Simulation summary

formula; space group; case; method; result
HfAu3; Pmmn; (011) surface; r²SCAN+rVV10; γ_surf 1.62 J/m^2
Ti₂Co₃Sn₂; #160; (112̄0) surface, slab: large; DFT (r2SCAN); F adsorption energy (r2SCAN) -2.161 eV